Calculations on SiHMe3 adsorbed on bare cubic TaN(100), distorted (coverage 0.65 per nm², intact) with r2SCAN+rVV10 (remark: the thin slab distorts; the surface is metastable, as it has a lower form; at best metastable, as a reacted form is lower in r2SCAN+rVV10) yield a minimum H-Ta distance between adsorbate H and surface Ta of 2.00 angstrom and a largest Δr(Si–H) upon adsorption of 0.021 angstrom.